Computed values

With r2SCAN+U, we obtain for Cs3Cu5O4 (space group P21/c) a formation energy from the elements of -1.02 eV atom⁻¹.